NH4Zn(HPO4)(H2PO4) (P21/c) was studied in r²SCAN+rVV10, where its quadrupole coupling size (Zn) equals 9.86 MHz and its highest NQR line (Zn) equals 2.80 MHz. Within r²SCAN shifted to the HSE06 gap, rhombohedral BaNb₂V₂O₁₁ (R3̄m) is found to have a refractive index at 589 nm (across c) of 2.16 and a refractive index at 589 nm (along c) of 2.15. Within r²SCAN+rVV10, tetragonal MgGa₂Te₄ (I4̄2m) is found to have a mean electron effective mass of 0.18 m_e. monoclinic La₆PtTe₅ (C2/m) was studied in hybrid DFT (HSE06), where its calculated band gap equals 0.00 eV.